Simulation summary

TiCuGa (P-62m) was studied in r2SCAN, where its volume equals 14.4 Å³ per atom. Within PBEsol, Li_Si (6-fold site) in benitoite-type BaSi4O9 (1 out of 8) is found to have a net spin moment of the cell of 3 μB and a largest spin moment on one atom of 0.301 μB. A (110)-oriented slab of Mg2Sc2MnS6 (thickness: approx. 10 Å, indexing: ordered cell, substitution: O for outermost S) was studied in HSE06, where its electron affinity equals 2.24 eV. Neutral B_i in MgGa12 (Im-3) (52-atom cell, Mg-rich growth conditions) was studied in AM05 (remark: doubtful: it includes the strain energy of another functional's geometry), where its formation energy equals 1.80 eV. Within HSE06, Ta_Ti (site 3 of 3) in layered lithium trititanate (1 out of 12) is found to have a calculated widest gap near the Fermi level of 4.403 eV and a calculated gap between filled and empty levels of 0.000 eV. The (100) surface of Cs2PtHgBr6 (I4/mmm) (7.8 Å film) was studied in HSE06, where its calculated smallest direct gap equals 2.803 eV. The (101) surface of Y3ScAg2 (P4/mmm) (13.6 Å film) was studied in r2SCAN, where its work function equals 3.41 eV. A (110)-oriented slab of LaPtAs (thickness: approx. 7 Å, indexing: ordered cell, substitution: Gd for outermost La) was studied in PBEsol, where its largest spin moment on one atom equals 6.918 μB.